Computed values

Formula  Space group  System  Functional  Result
vanadium(IV) fluoride  #14  FM  r2SCAN  maximum local spin moment 1.003 Bohr magnetons
HfCrRuAl  #216  ε_biax = +2.4% in the (111) plane  r²SCAN+SOC  maximum local spin moment 3.294 Bohr magnetons; highest atom-resolved orbital moment mL in absolute value 0.031 Bohr magnetons